First-principles data

NbNi5 (F-43m), at 4 GPa by OFR2 -> volume per atom 11.3 Å3/atom
SrHfV2O8 (C2/m) by r2SCAN0 -> computed bandgap energy 5.63 eV
SbS2 (C2/m), -1% biaxial strain in the (001) plane by r2SCAN+D3(BJ) -> unit-cell parameter a 13.54 angstrom, lattice constant b 3.884 angstrom, c-axis lattice parameter 5.521 angstrom, crystal density 4.502 g/cm3, average nearest-neighbor distance ⟨dNN⟩ 2.323 angstrom, smallest first-neighbour distance of sulfur 2.060 angstrom
Al4Se3S3 (P1) by HSE06 hybrid DFT -> formation enthalpy -1.09 eV/atom
monoclinic In3GaN2As2 (Cm, #8) by GGA-PBEsol -> polycrystalline shear modulus in the Voigt-Reuss-Hill approximation 36.75 GPa, Hill-averaged Young's modulus 96.77 GPa, Poisson's ratio (Voigt–Reuss–Hill average) 0.317, Vickers hardness HV from an empirical formula 5.549 GPa, aggregate compressional wave velocity VP 4.681 km/s, vt (polycrystal) 2.425 km/s
tetragonal K2Cs2SSe (P4mm, #99) by GGA-PBEsol -> refractive index at 193 nm 1.169, extinction coefficient κ (λ = 193 nm) 0.955, static refractive index n(0) averaged over directions 1.997
tetragonal AlBAs2 (P-4m2, #115) by DFT-LDA -> volume per atom 17.6 Å3/atom
tetragonal HfGaAl2 (P4/mmm, #123) by optB88-vdW -> volume per atom 17.2 Å3/atom